First-principles data

Crystal, Symmetry, Theory, Lowest Γ-point optical phonon frequency from a machine-learned potential (negative if imaginary) [cm⁻¹], MLIP highest zone-center phonon frequency without the non-analytical correction [cm⁻¹], MLIP-predicted frequency of the softest cell-doubling mode (negative for an unstable mode) [cm⁻¹], "MLIP minimum phonon frequency ω_min (negative if imaginary, otherwise 0) [cm⁻¹]", Highest phonon frequency from a machine-learned interatomic potential [cm⁻¹], Average vibrational frequency calculated with a machine-learned force field [cm⁻¹]
ordered In₀.₅Al₁.₅O₃, "C2/c, #15", "PET-MAD, harmonic, on a structure that the potential relaxed and DFT didn't", 106, 819, 80, 0, 907, 449